Simulation summary

| formula | space group | method | result |
|---|---|---|---|
| AuK4ICl2 | P2/m, No. 10 | r2SCAN+rVV10 shifted to the HSE06 gap | onset of direct absorption at 1 per μm 3.64 eV; calculated onset above band gap 0.00 eV; onset of direct absorption at 10 per μm 4.01 eV; direct absorption at 589 nm 0.00 per μm; efficiency of an ideal solar cell 0.5 μm thick by direct absorption 0.7 % |
| MnIn2TeO8 | Cmmm | r2SCAN+U | field gradient Vzz (Mn) -10.7 ×10²¹ V/m²; field gradient's asymmetry (Mn) 0.25; quadrupole coupling size (Mn) 85.5 MHz; highest NQR line (Mn) 25.3 MHz; field gradient Vzz (In) 11.3 ×10²¹ V/m²; field gradient's asymmetry (In) 0.11 |